AuO₆Sc₃ in P1̄, #2 by PBEsol -> θD^el 518.5 K
Ba₄IPTe₂ in I4/mmm, #139 by PBEsol -> θD^el 176.7 K
CuMgSc in I4mm, #107 by PBEsol -> θD^el 386.2 K
ScAuO2 in R-3m by BEEF-vdW -> θD^el 319.9 K
VMo2 in I4/mmm by r2SCAN -> θD^el 455.7 K
ordered Ga₀.₅Al₀.₅P₀.₂₅Sb₀.₇₅ in Pmm2, #25 by PET-MAD-S 1.6 (machine-learned potential) -> θD^el 293.8 K
InPd₂Pt in P4/mmm, #123 by rev-vdW-DF2 -> θD^el 265.5 K
AlCuNi₂ in Pmmm, #47 by MACE-MPA-0 (machine-learned potential) -> θD^el 403.7 K